AlB3Sb4 (space group Cm) / optB86b-vdW (remark: doubtful: it includes the strain energy of another functional's geometry) / heat of formation: 0.38 eV atom⁻¹
Ge₇Si₃C₄ (space group R3m, rhombohedral) / PBEsol / atomic volume: 15.5 Å³ per atom